Computed values

niobium cobalt platinum silicide (NbCoPtSi₂) (space group #119) / hybrid DFT (HSE06) (remark: doubtful: the cells may be in different spin or electronic states, so their differences needn't come from the stated change; without LO-TO splitting) / highest phonon wavenumber at q = 0 (without LO–TO splitting) 591 cm^-1
ordered Al₃Mo₀.₅W₀.₅Co₂ (space group #139) / DFT (PBEsol) (remark: without LO-TO splitting) / highest phonon wavenumber at q = 0 (without LO–TO splitting) 405 cm^-1
Sc2SbS (space group R-3m) / SOGGA (remark: without LO-TO splitting) / highest phonon wavenumber at q = 0 (without LO–TO splitting) 317 cm^-1
SrMn2As2 (space group P-3m1), on the lattice of SrMn2P2 / DFT (PBEsol) (remark: without LO-TO splitting) / highest phonon wavenumber at q = 0 (without LO–TO splitting) 327 cm^-1